The (001) surface plane of RuLiO3 (P21/m, No. 11) (14.2 Å thick film) was studied in r²SCAN, where its surface energy equals 0.9 J/m2.

Within SevenNet-l3i5+D3(BJ) (machine-learned potential), Na2ZrTeO6 (R-3) is found to have a bulk modulus of 133 GPa.

Within HSE06, the (010) surface of ScInZnSe3 (P21/m) (7.8 Å film) is found to have a theoretical smallest direct gap of 2.092 eV.

Within HSEsol, Co4P4Te3Se (Pc) is found to have a volume of 16 Å³/atom.

Within PET-MAD-S 1.6 (machine-learned potential), the (110) surface of Nb3Cu2 (I4/mmm) (4.6 Å film) is found to have a surface energy of 2.0 J/m2.

Au substituting for Co (next to 9 Co and 3 Rh) in RuRh2Co2 (P3m1) (8.33% Au) was studied in PBEsol, where its lattice constant a equals 2.644 Å, its lattice constant c equals 20.83 Å, its mean distance from the doped site to its 12 nearest neighbours equals 2.632 Å and its change in volume per atom equals 1.621 %.

Within HSEsol, the (100) surface plane of ZnCd2SeTe2 (I-4m2, No. 119) (11.0 Å thick film) is found to have an electron affinity of 3.8 eV.

Within SevenNet-0 (machine-learned potential), the point defect Si_As (site 2 of 3) in Al3In4P4As3 (Cm, No. 8) (substitution level 1/9) is found to have a substitution energy of 1.1 eV.